Simulation summary

r²SCAN+rVV10 run on Cl/Si₀.₅Ge₀.₅(100)-(2×1) at a coverage of one Cl on each dimer atom, etch step (*Ge)2(*GeCl)SiCl + Cl2(g) → (*Ge)(*GeCl)SiCl2 + *GeCl (Cl2 breaking the Si-Ge back bond), fourfold-coordinated Si, initially 2.04 Å from Cl and 2.38/2.39/2.46 Å from its Ge neighbors, 2.39 Å bond dissociates, 1.22 nm² simulation cell (remark: one random arrangement of the alloy) finished: product Si-Cl bond length (new bond) = 2.05 Å, product Ge-Cl bond length (new bond) = 2.25 Å